Calculations on Bi3GaS6 (Cmc2_1, orthorhombic) with r2SCAN+rVV10 shifted to the HSE06 gap yield a refractive index n_a at 589 nm of 3.88, a refractive index at 589 nm for light polarized along b of 3.80 and a RI at 589 nm (along c) of 3.86.

Calculations on C14H17ClO3S (P2_1, monoclinic) with DFT-HSE06 yield a theoretical electronic band gap of 4.89 eV.

With r2SCAN+U, we obtain for LiCdNp2O8 (Cmm2, orthorhombic) a V/N of 13.3 Å³/atom.

Calculations on NaC3H2O3N3·H2O (P-1, triclinic) with r2SCAN+rVV10 yield a second-order elastic constant C44 of 24.1 GPa, a second-order elastic constant C55 of 12.3 GPa, a second-order elastic constant C66 of 9.9 GPa, a second-order elastic constant C14 of 3.5 GPa, a second-order elastic constant C15 of -4.0 GPa and a second-order elastic constant C16 of -0.8 GPa.

With DFT-r2SCAN, we obtain for Cd2ScPaO6 (R3, rhombohedral) a Cd 4d electron count per atom (filled states) of 9.9, an occupied Cd 4d band center relative to the valence band maximum of -6.41 eV, a Sc 3d electron count per atom (filled states) of 1.2, an occupied Sc 3d band center relative to the valence band maximum of -2.36 eV, a Pa 6d electron count per atom (filled states) of 1.7 and an occupied Pa 6d band center relative to the valence band maximum of -3.05 eV.

With DFT-r2SCAN, we obtain for MgTiPd6 (P4/mmm, tetragonal) a zz component of the Mg electric-field-gradient tensor in its principal axis system of 0.23 ×10²¹ V/m², an EFG asymmetry (Mg) of 0.00, an abs(C_Q) for Mg of 1.09 MHz, a Mg NQR frequency ν_NQR (highest line) of 0.326 MHz, a zz component of the Ti electric-field-gradient tensor in its principal axis system of -0.42 ×10²¹ V/m² and an EFG asymmetry (Ti) of 0.00.

Calculations on BaNiTeO6 (P312, trigonal) with r2SCAN with spin–orbit coupling yield a spin splitting of the valence band of 65 meV and a spin-orbit-induced spin splitting in the conduction band of 6 meV.

Calculations on L12 PdAu3 (Pm-3m, cubic) with DFT-r2SCAN yield a plasma energy ħω_p of 7.36 eV, a root mean square (RMS) electron velocity on the Fermi surface of 10.6 ×10⁵ m/s and a resistivity–mean free path product (ρλ) of 9.90 ×10⁻¹⁶ Ω m².